1. Al2GaInO6 in Cm: GGA-PBE mean distance from Ga to its 4 nearest neighbours 1.861 Å, mean distance from In to its 4 nearest neighbours 2.139 Å